DFT results

Calculations on a rutile TiO2 supercell (8 formula units) containing 1 oxygen vacancy and 2 Y substituting for Ti (lowest-energy configuration found, (110) film under 0% biaxial strain, space group Imm2) with r²SCAN+rVV10 (remark: not checked against measurements; for one orientation of the dopants) yield a mean titanium–ligand distance of 1.905 Å, a minimum first-shell bond length R_min of Ti of 1.763 Å, an effective coordination number (ECN) of titanium of 4.9, a greatest distance of any Ti atom from its ideal site of 0.45 Å, a mean yttrium–ligand distance of 2.239 Å and a minimum first-shell bond length R_min of Y of 2.201 Å.
With r²SCAN+rVV10, we obtain for rutile TiO2 with 1 Si for Ti in 8 formula units ((101) film clamped to the lattice of MoO2, space group P1) (remark: not checked against measurements) a mean titanium–ligand distance of 1.939 Å, a minimum first-shell bond length R_min of Ti of 1.823 Å, an effective coordination number (ECN) of titanium of 5.2, a greatest distance of any Ti atom from its ideal site of 0.28 Å, a mean silicon–ligand distance of 1.747 Å and a minimum first-shell bond length R_min of Si of 1.695 Å.
With r²SCAN+rVV10, we obtain for rutile TiO2 ((101) film at 0% biaxial strain, space group P42/mnm) (remark: not checked against measurements) a mean titanium–ligand distance of 1.954 Å, a minimum first-shell bond length R_min of Ti of 1.945 Å, an effective coordination number (ECN) of titanium of 6, a greatest distance of any Ti atom from its ideal site of 0.00 Å and a greatest distance of any O atom from its ideal site of 0.00 Å.
With r²SCAN+rVV10, we obtain for (Al, Cl)-codoped TiO2 in the α-PbO2 structure (1 Al_Ti + 1 Cl_O in 16 f.u.) (stress-free P1 structure, lowest-energy arrangement identified) (remark: not checked against measurements; the α-PbO2-type cell's phonons weren't tested) a mean titanium–ligand distance of 1.937 Å, an effective coordination number (ECN) of titanium of 5.3, a mean aluminum–ligand distance of 1.895 Å and an effective coordination number (ECN) of aluminum of 5.4.
With r²SCAN+rVV10, we obtain for rutile-type TiO2 ((110) film strained 25% of the way to the lattice of RhO2, space group Ima2) (remark: not checked against measurements; its symmetry isn't settled) a mean titanium–ligand distance of 1.957 Å, a minimum first-shell bond length R_min of Ti of 1.943 Å, an effective coordination number (ECN) of titanium of 6, a greatest distance of any Ti atom from its ideal site of 0.02 Å and a greatest distance of any O atom from its ideal site of 0.00 Å.
With r²SCAN+rVV10, we obtain for brookite TiO2 with 1 Zr for Ti in 8 formula units (stress-free, space group P1) (remark: not checked against measurements; the brookite cell's phonons weren't tested) a mean titanium–ligand distance of 1.945 Å, an effective coordination number (ECN) of titanium of 5.7, a mean zirconium–ligand distance of 2.072 Å and an effective coordination number (ECN) of zirconium of 5.9.
With r²SCAN+rVV10, we obtain for baddeleyite-type TiO2 with 6 Zr for Ti in 8 formula units (single SQS, zero stress, space group P1) (remark: not checked against measurements; the baddeleyite-type cell's phonons weren't tested) a mean titanium–ligand distance of 2.019 Å, an effective coordination number (ECN) of titanium of 6.1, a mean zirconium–ligand distance of 2.132 Å and an effective coordination number (ECN) of zirconium of 6.7.
With r²SCAN+rVV10, we obtain for a superlattice of alternating rutile TiO2 and SnO2 layers in the (001) orientation (3 and 1 cation planes in turn, stress-free, space group Imma) (remark: not checked against measurements) a mean titanium–ligand distance of 1.952 Å, a minimum first-shell bond length R_min of Ti of 1.860 Å, an effective coordination number (ECN) of titanium of 5.8, a greatest distance of any Ti atom from its ideal site of 0.16 Å, a mean tin–ligand distance of 2.051 Å and a minimum first-shell bond length R_min of Sn of 2.050 Å.